DFT results

Compound, Symmetry, Case, Method, Result
Mg2CdZn2Se5, Imm2, "(100) surface, 6.2 Å film", HISS, electron affinity 3.29 eV
Hf4IrAu, P4/mmm, "indium substituting for gold, 11.1% In doping", DFT-r2SCAN, lattice constant a 3.251 Å; lattice constant c 11.14 Å; mean distance from the doped site to its 12 nearest neighbours 3.078 Å; change in volume per atom 0.528 %
Sc4NbCo5, P4/mmm, -, r2SCAN+rVV10, density of states within about 0.2 eV of the Fermi level 0.445 states/eV per atom; spin polarisation near the Fermi level 51.43 %; largest spin moment on one atom 1.334 μB
RhPt3(100) surface, I4/mmm, thickness t = 7.8 Å, DFT-PBEsol, work function 5.60 eV